Formula	Symmetry	System	Theory	Remark	Result
CoPtNiAl3	P4/mmm, no. 123	lithium substitutional on nickel (LiNi), 1 in 8	r²SCAN	-	average DOS within approximately ±0.4 eV of the Fermi level 0.399 states/eV per atom
SrAuP	-	(100) film, about 8 Å thick (on the ordered crystal's own axes), with Ag for the outermost Au	GGA-PBEsol	-	mean NN distance 2.608 angstrom; height difference Δz between the highest and lowest atoms 6.743 angstrom; shortest interatomic distance between a substituted site and the remainder of the film 2.443 angstrom
Au9AgIn2	P4/mmm, no. 123	neutral silver self-interstitial (Ag_{i}), 24-atom cell	r²SCAN	-	largest displacement magnitude among host-lattice atoms 1.068 angstrom
Cd2SSe	I-42d	-	HSE06	-	lattice constant a 6.016 angstrom; cell length c 12.01 angstrom; crystal density 5.130 g/cm3; mean NN distance 2.580 angstrom; shortest nearest-neighbor distance 2.555 angstrom
CuAg3Hf2P4	Cm	-	AM05	doubtful: it includes the strain energy of another functional's geometry	energy of mixing ΔE_mix (reference states: Cu2HfP2 and Ag2HfP2, both in space group P-3m1) 19.82 meV/atom
Sr2CaBN3	P4/mmm, no. 123	(110) slab, 5.2 Å film	GGA-PBEsol	-	ionisation energy 2.83 eV
Zr2CoNi	P21/m, no. 11	(010) slab, 4.0 Å film	LDA	-	calculated band-gap energy 0.00 eV
ordered Sr0.5Ca0.5SO4	P-3m1, no. 164	fluorine substitutional on oxygen (FO) (1-fold site), 1 in 24	SevenNet-0 (machine-learned potential)	-	energy of substitution 1.01 eV
VMn2Zn	P4/mmm	(110) surface, 8.2 Å film	GGA-PBEsol	doubtful	E_surf 2.46 J/m^2
Mn5Si3-type Y5Si3	-	zinc substitutional on silicon (ZnSi), 1 in 12	r2SCAN+SOC	-	average DOS within approximately ±0.4 eV of the Fermi level 0.623 states/eV per atom
TiTaSn	I4/mmm, no. 139	-	r2SCAN+SOC	-	average DOS within approximately ±0.2 eV of the Fermi level 0.572 states/eV per atom
SnSi2Ge6C	Cm, no. 8	-	GGA-PBEsol	-	bulk modulus 78 GPa